{"compound": "rhombohedral BaSSrTe", "space_group": "R3m", "method": "r2SCAN and r2SCAN+rVV10", "maximum Pockels coefficient r_max [pm/V]": 0.71, "maximum electro-optic figure of merit n³r [pm/V]": 8.01, "maximum n³r/ε with ε along the applied field [pm/V]": 0.70}
{"compound": "AgZn2GaTe4", "space_group": "I-42m", "method": "r2SCAN and r2SCAN+rVV10", "maximum Pockels coefficient r_max [pm/V]": 5.96, "maximum electro-optic figure of merit n³r [pm/V]": 155, "maximum n³r/ε with ε along the applied field [pm/V]": 14.0}
{"compound": "4H-tin(IV) selenide", "method": "r2SCAN and r2SCAN+rVV10", "maximum Pockels coefficient r_max [pm/V]": 3.14, "maximum electro-optic figure of merit n³r [pm/V]": 83.3, "maximum n³r/ε with ε along the applied field [pm/V]": 7.91}
{"compound": "orthorhombic Bi2MgSr2", "space_group": "Cmc21", "method": "r2SCAN and r2SCAN+rVV10", "maximum Pockels coefficient r_max [pm/V]": 2.03, "maximum electro-optic figure of merit n³r [pm/V]": 62.4, "maximum n³r/ε with ε along the applied field [pm/V]": 3.85}
{"compound": "hexagonal strontium zinc oxysulfide (SrZnOS)", "space_group": "P63mc", "method": "r²SCAN", "maximum Pockels coefficient r_max [pm/V]": 2.99, "maximum electro-optic figure of merit n³r [pm/V]": 23.0, "maximum n³r/ε with ε along the applied field [pm/V]": 2.55}
{"compound": "orthorhombic BaCaO6Ti2", "space_group": "Amm2", "method": "r²SCAN", "maximum Pockels coefficient r_max [pm/V]": 17.3, "maximum electro-optic figure of merit n³r [pm/V]": 177, "maximum n³r/ε with ε along the applied field [pm/V]": 6.30}
{"compound": "tetragonal C2H3InO5", "space_group": "I-42d", "method": "r2SCAN and r2SCAN+rVV10", "maximum Pockels coefficient r_max [pm/V]": 0.23, "maximum electro-optic figure of merit n³r [pm/V]": 0.99, "maximum n³r/ε with ε along the applied field [pm/V]": 0.18}
{"compound": "triclinic Ag2GeS3SeSr", "space_group": "P1", "method": "r²SCAN", "maximum Pockels coefficient r_max [pm/V]": 4.83, "maximum electro-optic figure of merit n³r [pm/V]": 75.6, "maximum n³r/ε with ε along the applied field [pm/V]": 5.36}
{"compound": "orthorhombic BeN2Sn", "space_group": "Pna21", "method": "r²SCAN", "maximum Pockels coefficient r_max [pm/V]": 1.99, "maximum electro-optic figure of merit n³r [pm/V]": 31.0, "maximum n³r/ε with ε along the applied field [pm/V]": 2.50}
{"compound": "tetragonal BCu2GaSe4", "space_group": "I-4", "method": "r²SCAN", "maximum Pockels coefficient r_max [pm/V]": 3.15, "maximum electro-optic figure of merit n³r [pm/V]": 85.3, "maximum n³r/ε with ε along the applied field [pm/V]": 7.83}
{"compound": "IrSi3P2", "space_group": "P1", "method": "r²SCAN", "maximum Pockels coefficient r_max [pm/V]": 2.01, "maximum electro-optic figure of merit n³r [pm/V]": 132, "maximum n³r/ε with ε along the applied field [pm/V]": 6.75}
{"compound": "cubic Cs3O3Sb", "space_group": "P213", "method": "r2SCAN and r2SCAN+rVV10", "maximum Pockels coefficient r_max [pm/V]": 0.12, "maximum electro-optic figure of merit n³r [pm/V]": 0.71, "maximum n³r/ε with ε along the applied field [pm/V]": 0.09, "refractive index n": 1.808}